Calculated properties

formula  space group  case  theory  remark  result
magnesium oxide (MgO)  -  substitutional boron impurity at the magnesium site neighboring interstitial hydrogen (B(Mg)–H(i)), charge +1, spin 1/2, about Cs symmetry, nucleus: O with 1 H at 1.15 Å and 5 Mg at 2.12 to 2.14 Å, 2.62 Å from the atom with the most spin  r2SCAN on HSE06 geometries  this charge is never the stable one  electric quadrupole interaction constant eQV_zz/h of O-17 -4.93 MHz; net spin within the atom's Voronoi cell 0.157 electrons
monoclinic ZrO2  -  substitutional hafnium impurity at the zirconium site neighboring a substitutional titanium impurity at the zirconium site (HfZr–TiZr), charge -1, spin 1/2, about C1 symmetry, nucleus: O with 2 Zr at 2.04 to 2.06 Å and 1 Ti at 2.06 Å, 2.06 Å from the atom with the most spin  r2SCAN on HSE06 geometries  -  electric quadrupole interaction constant eQV_zz/h of O-17 -0.55 MHz; net spin within the atom's Voronoi cell -0.003 electrons
cubic Y2O3  Ia-3  Ge on Y's site next to Ge on Y's site, charge -1, spin 1/2, on the Y site with 6 O at a mean 2.28 Å and the Y site with 6 O at a mean 2.28 Å, about C1 symmetry, nucleus: O with 3 Y at 2.17 to 2.21 Å, 2.75 Å from the atom with the most spin  r2SCAN on HSE06 geometries  this charge is never the stable one  electric quadrupole interaction constant eQV_zz/h of O-17 0.99 MHz; net spin within the atom's Voronoi cell 0.034 electrons
monoclinic HfO2  -  substitutional scandium impurity at the hafnium site neighboring a substitutional tantalum impurity at the hafnium site (ScHf–TaHf), charge -1, spin 1/2, about C1 symmetry, nucleus: O with 3 Hf at 2.13 to 2.25 Å and 1 Ta at 2.18 Å, 2.18 Å from the atom with the most spin  r2SCAN on HSE06 geometries  the sign means little, as η is near 1  electric quadrupole interaction constant eQV_zz/h of O-17 1.03 MHz